DFT results

ThI2Br2 (C2/m); r2SCAN+D4; V/N 41 A^3/atom
Pa2CCl (R-3m); r2SCAN+rVV10; V/N 19 A^3/atom